First-principles data

[GGA-PBEsol] OsU₂C₂ (I4/mmm), (001) in-plane biaxial strain of +3.6%: minimum optical phonon frequency ω_min at the Γ point (imaginary modes negative) = 82.73 cm^-1
[HSE06+D3(BJ)] Li2N2C2SO (Pm): calculated band gap = 5.32 eV
[r²SCAN] Au4Cu3 (I4/mmm): calculated band gap = 0.00 eV
[PBEsol+DMFT] Heusler GaCo₂V: maximum long-time d-shell magnetic moment in the paramagnetic phase = 0.566 μB, largest instantaneous d-shell magnetic moment = 1.825 μB, quasiparticle mass enhancement = 1.970
[DD-RSH-CAM] C₂₂H₁₀Cl₄N₂ (P-1), 2 GPa: calculated band gap = 2.82 eV
[PET-OMat-S (machine-learned potential)] ZnPb₃S₃Se (R3m): formation energy per atom = -0.49 eV atom⁻¹
[r²SCAN] Rh₂TiSc (P4/mmm): DOS within ~0.2 eV of EF = 0.685 states/eV per atom, average vF = 3.553 10⁵ m/s
[SevenNet-l3i5 (machine-learned potential)] Pd₆RhMn (P4/mmm): formation energy per atom = -0.07 eV atom⁻¹
[HSE] BaSr4O5 (C2/m): calculated band gap = 4.42 eV
[vdW-DF] In₂ZnSc (P4/mmm): calculated band gap = 0.00 eV
[PET-OMAD-S+D3(BJ) (machine-learned potential)] RuO₄ (C2/c), -3% biaxial (100) strain at constant perpendicular cell length: energy relative to the unstrained structure = 2.733 meV per atom, mean biaxial stress (tension positive) = -1.083 GPa
[HLE16] Be₄CdS₃Te₂ (Imm2), +1.12% shear deformation between [001] and [100]: harmonic average of the effective mass of holes over crystal directions = 0.557 m_e
[GGA-PBEsol] NbCo4Al3 (I4/mmm): formation energy per atom = -0.53 eV atom⁻¹
[AM05] PdSc₅Ge₄ (P4/mmm) (remark: doubtful: it includes the strain energy of another functional's geometry): formation energy per atom = -0.71 eV atom⁻¹
[HSE] GaCoSc₂Ge (C2/m), [100] axis strained uniaxially by -1.5%: DOS within ~0.2 eV of EF = 0.395 states/eV per atom
[r2SCAN+rVV10] Ge₄SF₆ (R3): mean atomic volume = 16.8 Å³ per atom
[r2SCAN+D3(BJ)-ATM] C₈H₆N₂S₆ (P2₁/c): calculated direct gap Eg,dir = 0.881 eV
[MACE-MPA-0 (machine-learned potential)] ZnAu₄ (I4/mmm): elastic tensor component C44 = 28.47 GPa, Hill-averaged Poisson ratio = 0.439, longitudinal acoustic velocity (polycrystalline average) = 2.986 km/s, transverse elastic wave velocity in the polycrystal = 0.982 km/s, Debye temperature from elastic constants = 128.4 K
[SOGGA] BaSrScNbO6 (R3) (remark: doubtful: it includes the strain energy of another functional's geometry): formation energy per atom = -3.18 eV atom⁻¹
[GAM] CrMo₂W₂N₅ (P3m1), [0001] axis strained uniaxially by -1.5%: mean atomic volume = 9.8 Å³ per atom
[GGA-PBEsol] Ni₄PtCoMn₄ (P4/m), +3% biaxial (001) strain at constant perpendicular cell length (remark: not the ground state): mean nearest-neighbor separation = 2.500 Å, shortest bond length from Co to its first coordination sphere = 2.497 Å, largest Co–ligand distance in the first coordination shell = 2.544 Å
[rev-vdW-DF2] Al₂Cd₂Se₃Te₂ (P-3m1): mean atomic volume = 27.5 Å³ per atom
[GGA-PBEsol] CrNb₃C₂N₂ (P3m1): net magnetic moment μ = 0.20 μB per atom
[r²SCAN] LaB6 (Pm-3m): compression modulus = 180 GPa [measured: bulk modulus 164 GPa (CaB6 type)]
[HSE] NiCoAs (P4/nmm): calculated band gap = 0.00 eV
[GGA-PBEsol] Zr₄AsSe₅ (C2/m), (001) in-plane biaxial strain of +1.2%: mean atomic volume = 23.1 Å³ per atom
[r2SCAN+rVV10] Sn₃TiS₄Se₄ (Pm), [010] axis strained uniaxially by -3%: DOS within ~0.4 eV of EF = 0.152 states/eV per atom, energy relative to the unstrained structure = 6.840 meV per atom, σ (uniaxial, tension positive) = -3.021 GPa
[GGA-PBEsol] CuMoHf₆ (Pmmm): DOS within ~0.2 eV of EF = 1.015 states/eV per atom, VRH shear modulus G = 54.44 GPa, modulus of elasticity (Hill average) = 142.5 GPa, Hill-averaged Poisson ratio = 0.309, longitudinal acoustic velocity (polycrystalline average) = 3.849 km/s, transverse elastic wave velocity in the polycrystal = 2.025 km/s
[WC] Hf₂GeSiO₈ (P-4m2), (001) in-plane biaxial strain of +1.5%: calculated direct gap Eg,dir = 2.991 eV
[r2SCAN+D3(BJ)] Sn₃CdMg₂O₆ (Cm), +6.75% shear deformation between [100] and [010]: average electron effective mass = 0.30 m_e
[r²SCAN] Al₂GaN₃ (Imm2): median optical excitation energy = 8.908 eV
[r²SCAN] HgPbS₂ (C2/m): mean atomic volume = 23.8 Å³ per atom